With HSE06 on r²SCAN geometries, we obtain for an In atom (bonded to 5 O; 2.65 Å from the defect) at interstitial H (charge +1; as a hydroxyl; nearest metals In at 2.5 Å, In at 2.7 Å, In at 2.8 Å, Zn at 2.8 Å and In at 2.9 Å) in amorphous In-Ga-Zn-O (In:Ga:Zn = 2:1:2) (remark: such values missed their lab check, which had only other elements; a learned potential made the glass; includes a lasting rearrangement of the glass) a ¹¹⁵In NMR quadrupolar coupling parameter C_Q of -252 MHz.

Calculations on an In atom (bonded to 6 O; 2.70 Å from the defect) at interstitial H (charge +1; as a hydroxyl; nearest metals In at 2.5 Å, Zn at 2.5 Å, Zn at 2.7 Å, Zn at 2.7 Å and In at 2.7 Å) in amorphous InGaZnO4 (cooled at 270 K/ps) with LAK on r²SCAN geometries (remark: such values missed their lab check, which had only other elements; a learned potential made the glass) yield a ¹¹⁵In NMR quadrupolar coupling parameter C_Q of -196 MHz.

With HSE06 on r²SCAN geometries, we obtain for an In atom (bonded to 5 O; 3.21 Å from the defect) at interstitial H (charge -1; as a hydroxyl; nearest metals Zn at 2.3 Å, Zn at 2.3 Å, Zn at 2.6 Å, Zn at 2.7 Å and Zn at 2.9 Å) in In-Zn-O in the amorphous phase (In:Zn at. ratio 1:5) (remark: such values missed their lab check, which had only other elements; a learned potential made the glass; it may ionize in a larger cell; metals trap two of the electrons, and in HSE06 such forms are almost never as stable as charge +1; the sign means little, as η is near 1) a ¹¹⁵In NMR quadrupolar coupling parameter C_Q of -133 MHz.

Calculations on an In atom (bonded to 6 O; 3.70 Å from the defect) at an O vacancy holding two H (charge +2; as one H on metal and a hydroxyl; the missing O was bonded to 1 In, 1 Ga and 2 Zn; nearest metals In at 1.8 Å, Zn at 2.0 Å, Zn at 2.2 Å, Ga at 2.4 Å and Zn at 3.6 Å) in amorphous In-Ga-Zn-O (In:Ga:Zn = 2:1:1) with HSE06 on r²SCAN geometries (remark: such values missed their lab check, which had only other elements; a learned potential made the glass) yield a ¹¹⁵In NMR quadrupolar coupling parameter C_Q of -369 MHz.

Calculations on an In atom (bonded to 5 O; to 6 O without the defect; 2.33 Å from the defect) at an O vacancy (charge +2; the missing O was bonded to 3 In; nearest metals In at 2.1 Å, In at 2.1 Å, In at 2.3 Å, In at 3.5 Å and In at 3.6 Å) in amorphous In2O3 with r²SCAN (remark: such values missed their lab check, which had only other elements; a learned potential made the glass; includes a lasting rearrangement of the glass) yield a ¹¹⁵In NMR quadrupolar coupling parameter C_Q of 119 MHz and a ηQ of 0.61.

Calculations on an In atom (bonded to 4 O at 2.04 to 2.21 Å) in In-Zn-O in the amorphous phase (In:Zn at. ratio 1:1) (defect-free, melt-quenched sample 1) with LAK on r²SCAN geometries (remark: such values missed their lab check, which had only other elements; a learned potential made the glass) yield a ¹¹⁵In NMR quadrupolar coupling parameter C_Q of -302 MHz.

With LAK on r²SCAN geometries, we obtain for an In atom (with a share of the trapped electrons; neighbours O at 2.05, 2.12 and 2.13 Å; nearest metal In at 2.84 Å; 2.87 Å from the defect) at interstitial H (charge -1; as a hydroxyl; nearest metals In at 2.6 Å, In at 2.7 Å, In at 2.8 Å, In at 2.9 Å and In at 3.1 Å) in In-Ga-O in the amorphous phase (In:Ga at. ratio 3:1) (remark: such values missed their lab check, which had only other elements; a learned potential made the glass; it may ionize in a larger cell; metals trap two of the electrons, and in HSE06 such forms are almost never as stable as charge +1; the sign means little, as η is near 1) a ¹¹⁵In NMR quadrupolar coupling parameter C_Q of 196 MHz and a ηQ of 0.88.

With LAK on r²SCAN geometries, we obtain for an In atom (bonded to 5 O; to 6 O without the defect; 3.58 Å from the defect) at interstitial H (charge -1; as H on metal; nearest metals Zn at 1.6 Å, In at 2.3 Å, In at 2.6 Å, Ga at 3.4 Å and In at 3.6 Å) in amorphous In-Ga-Zn-O (In:Ga:Zn = 2:2:1) (remark: such values missed their lab check, which had only other elements; a learned potential made the glass; usually not the lowest form at this charge) a ¹¹⁵In NMR quadrupolar coupling parameter C_Q of 318 MHz.

With r²SCAN with semicore states, we obtain for an In atom (bonded to 6 O at 2.04 to 2.29 Å) in amorphous In-Ga-Zn-O (In:Ga:Zn = 3:1:2) (defect-free, melt-quenched sample 7) (remark: such values missed their lab check, which had only other elements; a learned potential made the glass) a ¹¹⁵In NMR quadrupolar coupling parameter C_Q of -278 MHz.

With LAK on r²SCAN geometries, we obtain for an In atom (bonded to 4 O; 2.52 Å from the defect) at interstitial H (charge -1; as H on metal; nearest metals Ga at 1.5 Å, Zn at 2.5 Å, In at 2.5 Å, Ga at 3.0 Å and Zn at 3.4 Å) in amorphous In-Ga-Zn-O (In:Ga:Zn = 1:3:2) (remark: such values missed their lab check, which had only other elements; a learned potential made the glass; usually not the lowest form at this charge) a ¹¹⁵In NMR quadrupolar coupling parameter C_Q of 228 MHz.

Calculations on an In atom (bonded to 6 O; 3.98 Å from the defect) at an O vacancy holding one H (charge +1; as H on metal; the missing O was bonded to 1 In and 3 Zn; nearest metals In at 2.0 Å, Zn at 2.1 Å, Zn at 2.2 Å, Zn at 2.7 Å and Zn at 3.2 Å) in amorphous In-Ga-Zn oxide (In:Ga:Zn = 3:1:1) with HSE06 on r²SCAN geometries (remark: such values missed their lab check, which had only other elements; a learned potential made the glass) yield a ¹¹⁵In NMR quadrupolar coupling parameter C_Q of 244 MHz.

Calculations on an In atom (bonded to 5 O; 3.44 Å from the defect) at an O vacancy holding one H (charge -1; as H on metal; the missing O was bonded to 4 In; nearest metals Ga at 1.7 Å, In at 1.7 Å, In at 1.8 Å, In at 3.2 Å and Zn at 3.6 Å) in amorphous In-Ga-Zn-O (In:Ga:Zn = 4:1:1) with LAK on r²SCAN geometries (remark: such values missed their lab check, which had only other elements; a learned potential made the glass; it may ionize in a larger cell; metals trap two of the electrons, and in HSE06 such forms are almost never as stable as charge +1) yield a ¹¹⁵In NMR quadrupolar coupling parameter C_Q of 168 MHz.